Simulation summary

At the r²SCAN+SOC level, a Si-for-Cu substitution in strontium copper oxide Sr2CuO3 (Immm) (substitution level 1/5) (remark: doubtful: it includes the strain energy of another functional's geometry) shows a substitutional energy of -2.63 eV.
According to DFT-r2SCAN, a Mn-for-vanadium substitution in vanadium tantalum niobium carbide VTa4NbC6 (P3m1) (substitution level 1/4) has a substitutional energy of 1.65 eV.
At the DFT (LDA) level, Sb substituting for Sn in Sn2Si3C2Ge3 (C2) (1 in 6) (remark: doubtful: it includes the strain energy of another functional's geometry) shows a substitutional energy of 0.50 eV.
According to DFT-r2SCAN, a Hf-for-Sc substitution in yttrium scandium arsenide Y4ScAs5 (I4/m) (substitution level 1/4) has a substitutional energy of 0.68 eV.
According to DFT (LDA), a W-for-Nb substitution in niobium germanide NbGe2 (P6422) (substitution level 1/9) (remark: doubtful: it includes the strain energy of another functional's geometry) has a substitutional energy of 1.36 eV.
At the DFT-r2SCAN level, a Fe-for-Cr substitution in TaWCr2 intermetallic (Fm-3m) (substitution level 1/16) shows a substitutional energy of 0.18 eV.
According to DFT-HSE06, an Al-for-Ti substitution in δ′-Ti2N (substitution level 1/20) has a substitutional energy of 1.73 eV.
At the DFT-r2SCAN level, a Li-for-Ag substitution in Ti2Ag intermetallic (I4/mmm) (substitution level 1/9) shows a substitutional energy of 0.47 eV.
At the DFT-r2SCAN level, a Hf-for-Zr substitution (site 3 of 3) in ScZr5Ru4 intermetallic (P4/mmm) (substitution level 1/20) shows a substitutional energy of -0.24 eV.
At the DFT-r2SCAN level, a Pb-for-Ge substitution (4-fold site) in calcium platinum germanide Ca2PtGe2 (C2/m) (substitution level 1/12) shows a substitutional energy of 0.61 eV.
At the DFT-r2SCAN level, a La-for-Ba substitution (next to 5 Ba and 4 Ga) in Ba4AuGa intermetallic (P4/mmm) (substitution level 1/16) shows a substitutional energy of -0.05 eV.
According to PET-MAD-S 1.6 (machine-learned potential), K substituting for Ba (site 1 of 3) in Ba5Sb4 (P21/c) (1 in 20) has a substitutional energy of 1.34 eV.
At the MS-PBEl level, an Ag-for-Au substitution in LaAuBi intermetallic (P63/mmc) (substitution level 1/12) (remark: doubtful: it includes the strain energy of another functional's geometry) shows a substitutional energy of 0.52 eV.
At the DFT-PBEsol level, Sb substituting for S (site 1 of 3) in BeLa3LuS7 (P63) (1 in 14) shows a substitutional energy of 3.72 eV.
At the DFT-r2SCAN level, a Mo-for-W substitution in tantalum tungsten vanadium carbide TaWV2C4 (P2/m) (substitution level 1/4) shows a substitutional energy of -0.21 eV.
According to DFT-PBEsol, a Zr-for-Ti substitution in Li2TiTeO6 (R3) (substitution level 1/4) has a substitutional energy of -0.87 eV.
At the MACE-MPA-0 (machine-learned potential) level, a Pd-for-Pb substitution in rock-salt PbTe (substitution level 1/16) shows a substitutional energy of 1.33 eV.
At the DFT-PBEsol level, Sc substituting for Y in YNiIn (P31m) (1 in 9) shows a substitutional energy of 0.19 eV.
According to PET-OMat-S (machine-learned potential), a Ga-for-Nb substitution in 2H-NbS2 (substitution level 1/8) (remark: doubtful: it includes the strain energy of another functional's geometry) has a substitutional energy of 3.59 eV.
At the PET-MAD-S 1.6 (machine-learned potential) level, a Ga-for-Au substitution (next to 6 Au, 6 La and 2 Sr) in SrLa5Au6 intermetallic (C2/m) (substitution level 1/18) shows a substitutional energy of 0.48 eV.
According to DFT-PBEsol, Ga substituting for Si in TiSiC2 (P63mc) (1 in 8) has a substitutional energy of 2.19 eV.
According to rVV10, a vanadium-for-Sn substitution in NbSnS2Se2 (P-3m1) (substitution level 1/4) has a substitutional energy of -1.11 eV.
According to r²SCAN+D3(BJ), an Ir-for-Ti substitution in titanium sulfide TiS3 (P21/m) (substitution level 1/8) has a substitutional energy of 5.05 eV.
At the DFT-HSE06 level, a Bi-for-Ni substitution in A15 V3Ni (substitution level 1/8) shows a substitutional energy of 1.97 eV.
At the DFT-HSE06 level, an As-for-Ge substitution in calcium magnesium germanide CaMgGe (Pnma) (substitution level 1/8) (remark: doubtful: it includes the strain energy of another functional's geometry) shows a substitutional energy of -0.71 eV.
According to optB88-vdW, a Pb-for-As substitution in tetragonal Cu3AsS4 (substitution level 1/4) (remark: doubtful: it includes the strain energy of another functional's geometry) has a substitutional energy of -0.44 eV.
According to PET-MAD-S 1.6 (machine-learned potential), Au substituting for Pt (site 2 of 2) in Pt2Cu4Al9 (R3) (1 in 4) has a substitutional energy of 2.16 eV.
At the OFR2 level, a B-for-Te substitution in niobium telluride Nb5Te4 (I4/m) (substitution level 1/12) (remark: doubtful: it includes the strain energy of another functional's geometry) shows a substitutional energy of 1.10 eV.
At the DFT-r2SCAN level, a P-for-Te substitution (site 1 of 3) in magnesium cadmium telluride MgCd5Te6 (P-4m2) (substitution level 1/12) shows a substitutional energy of 1.87 eV.
According to TM, a Sn-for-Ta substitution (site 2 of 3) in Ta6Mo intermetallic (I4/mmm) (substitution level 1/30) (remark: doubtful: it includes the strain energy of another functional's geometry) has a substitutional energy of -0.44 eV.
According to DFT-HSE06, a Ni-for-Au substitution in AuSb2S2 (P-1) (substitution level 1/6) (remark: doubtful: it includes the strain energy of another functional's geometry) has a substitutional energy of -0.45 eV.
According to DFT-r2SCAN, a Ga-for-Al substitution (3-fold site) in BaSr4InAl5 intermetallic (P-6m2) (substitution level 1/20) has a substitutional energy of -0.51 eV.